Crystal & Symmetry & Case & Theory & Remark & Result \\
\hline
monoclinic KYW & - & n-type conduction & r²SCAN + SOC & - & 900 K Seebeck coefficient when doped to 1e+18 carriers per cubic centimeter -801 μV K⁻¹; 900 K Seebeck coefficient when doped to 1e+19 carriers per cubic centimeter -603 μV K⁻¹; 900 K Seebeck coefficient when doped to 1e+20 carriers per cubic centimeter -404 μV K⁻¹; 900 K Seebeck coefficient when doped to 1e+21 carriers per cubic centimeter -204 μV K⁻¹ \\
BiMg2IrO8 & Cmmm & at 600 K & r2SCAN meta-GGA & - & median heat-carrier MFP 25 nm; median speed of heat-carrying phonons 3.0 km s⁻¹; median phonon scattering time for heat-carrying modes 7.0 ps \\
BiSbS₃ & Pnma & positive charge carriers (holes) & r²SCAN + SOC & The undoped crystal's own electrons and holes change the coefficient by 10 μV/K or more up to 10¹⁸ per cm³ at 900 K, and the second set's often at heavier doping and lower temperature too. Those values hang on the gap, and on giving electrons and holes the same relaxation time. r2SCAN usually makes a gap too narrow. HSE06 gives these bands a gap of 1.39 eV & 300 K Seebeck coefficient when doped to 1e+18 carriers per cubic centimeter 662 μV K⁻¹; 300 K Seebeck coefficient when doped to 1e+19 carriers per cubic centimeter 464 μV K⁻¹; 300 K Seebeck coefficient when doped to 1e+20 carriers per cubic centimeter 267 μV K⁻¹; 300 K Seebeck coefficient when doped to 1e+21 carriers per cubic centimeter 87 μV K⁻¹ \\
YCrTiO₅ & Pbam & evaluated at temperature T = 300 K & r²SCAN+U & - & lattice thermal conductivity (kL) 5.2 W/mK; isotope-pure lattice thermal conductivity (LTC) 5.3 W/mK; lattice thermal conductivity at a grain size of 100 nm 3.9 W/mK; phononic thermal diffusivity 1.9 mm²/s; volumetric heat capacity at constant volume 2.70 MJ/(m³ K); heat-capacity-weighted anharmonic phonon linewidth as a percentage of frequency 2.1 \\
Ba₂MgAs₂ & Cmc2₁ & evaluated at temperature T = 600 K & r²SCAN+rVV10 & - & cubic anharmonicity of the forces at classical thermal amplitudes as a percentage of the harmonic term 25; % of heat-carrying phonon scattering from 4ph processes 9; off-diagonal contribution to lattice thermal conductivity in percent 11 \\
YCu₂ScTe₄ & P2/m & - & HSE06 + SOC & - & undoped electrical conductivity over relaxation time at room temperature 6.6e-05 ×10¹⁸ per Ω m s; undoped electrical conductivity over relaxation time at 600 K 0.022 ×10¹⁸ per Ω m s; undoped electrical conductivity over relaxation time at 900 K 0.21 ×10¹⁸ per Ω m s \\
SrAlGeF & P4/nmm & evaluated at temperature T = 600 K & r2SCAN meta-GGA & - & 50% quantile of the κL-weighted phonon frequency distribution 71 cm⁻¹; 90% quantile of the κL-weighted phonon frequency distribution 251 cm⁻¹ \\
Ba₂Pt₃O₈ & C2/m & positive charge carriers (holes) & r²SCAN + SOC & The undoped crystal's own electrons and holes change the coefficient by 10 μV/K or more up to 10¹⁸ per cm³ at 900 K, and the second set's often at heavier doping and lower temperature too. Those values hang on the gap, and on giving electrons and holes the same relaxation time. r2SCAN usually makes a gap too narrow. HSE06 gives these bands a gap of 2.56 eV & 300 K Seebeck coefficient when doped to 1e+18 carriers per cubic centimeter 628 μV K⁻¹; 300 K Seebeck coefficient when doped to 1e+19 carriers per cubic centimeter 430 μV K⁻¹; 300 K Seebeck coefficient when doped to 1e+20 carriers per cubic centimeter 235 μV K⁻¹; 300 K Seebeck coefficient when doped to 1e+21 carriers per cubic centimeter 73 μV K⁻¹ \\
K3SbS4 & Cmc21 & - & r²SCAN and r²SCAN+rVV10 & signs depend on the cell's orientation & ionic Pockels coefficient r13 -0.49 pm/V; ionic Pockels coefficient r51 0.16 pm/V; ionic Pockels coefficient r42 -0.24 pm/V; ionic Pockels coefficient r23 -1.14 pm/V; ionic Pockels coefficient r33 -0.27 pm/V \\
La₂AgP₂O & C2/m & n-type conduction & HSE06 + SOC & - & maximum power factor per unit relaxation time (PF/τ) at room temperature 6.7 ×10¹⁰ W/(m K² s); maximum power factor per unit relaxation time (PF/τ) at 600 K 15 ×10¹⁰ W/(m K² s); maximum power factor per unit relaxation time (PF/τ) at 900 K 22 ×10¹⁰ W/(m K² s) \\
LaLuO3 & Pnma & holes & r²SCAN + SOC & - & maximum power factor per unit relaxation time (PF/τ) at room temperature 18 ×10¹⁰ W/(m K² s); maximum power factor per unit relaxation time (PF/τ) at 600 K 30 ×10¹⁰ W/(m K² s); maximum power factor per unit relaxation time (PF/τ) at 900 K 31 ×10¹⁰ W/(m K² s) \\
In4Se3S & P63mc & at 300 K & r²SCAN+rVV10 & - & κ_lat (a axis) 11 W/mK; b-direction phonon thermal conductivity kph 11 W/mK; lattice thermal conductivity along the c axis 0.85 W/mK \\
Rb₂S₂ (rubidium disulfide) & Immm & - & r²SCAN and r²SCAN+rVV10 & - & largest ωLO among the polar modes 184 cm⁻¹ \\
BaUP₂S₈ & P4₂/mbc & evaluated at temperature T = 600 K & r²SCAN+rVV10 & - & lattice thermal conductivity (kL) 0.87 W/mK; isotope-pure lattice thermal conductivity (LTC) 0.88 W/mK; lattice thermal conductivity at a grain size of 100 nm 0.68 W/mK; phononic thermal diffusivity 0.56 mm²/s; volumetric heat capacity at constant volume 1.57 MJ/(m³ K); heat-capacity-weighted anharmonic phonon linewidth as a percentage of frequency 4.7 \\
La₃CuGeSe₇ & P6₃ & - & r²SCAN+rVV10 and r²SCAN & signs depend on the cell's orientation & piezoelectric matrix element d14 (strain-charge form) 0.9 pC/N; piezoelectric matrix element d15 (strain-charge form) 6.8 pC/N; piezoelectric matrix element d31 (strain-charge form) 7.5 pC/N; piezoelectric matrix element d33 (strain-charge form) -13.9 pC/N \\
ordered Hg₀.₇₅Cd₀.₂₅S & I-42m & - & r²SCAN+rVV10 & - & rms vibrational amplitude of mercury along a single axis at T = 0 K 0.050 Å; rms vibrational amplitude of cadmium along a single axis at T = 0 K 0.049 Å; rms vibrational amplitude of sulfur along a single axis at T = 0 K 0.055 Å \\